Computed values

| Formula | Symmetry | Functional | Computed energy band gap [eV] |
|---|---|---|---|
| CaAgAs | P-62m, #189 | HSE06 | 0.00 |